When WRu2Ir in Ama2 is calculated with r2SCAN, the energy of formation is -0.23 eV per atom.

We ran r2SCAN on Pd4 Y2 Zn3 in Cmce and found that its energy of formation is -0.76 eV per atom.